Simulation summary

crystal; symmetry; system; method; remark; γ_surf [J/m2]
triclinic ZnMoO4(0 0 1) slab; -; -; r2SCAN; -; 0.4
In4BiTe2; I41/amd; (103) surface; r2SCAN+rVV10; -; 0.4
Ta3C(1 0 3) slab; Immm; -; r2SCAN+rVV10; -; 2.9
SiAsSe3(0001) slab; R-3; -; r2SCAN+rVV10; -; 0.1
Na5LiB6O12(1 1 -2) slab; C2; -; r2SCAN; -; 0.3
TlYSe4(0 0 1) slab; I4/mcm; -; r2SCAN+rVV10; may be polar; 0.6
Cu2InBSe4; I-4; (100) surface; r2SCAN; -; 0.6
Ni3PdSi4(0 0 1) slab; Pm; no spin; r2SCAN; -; 1.7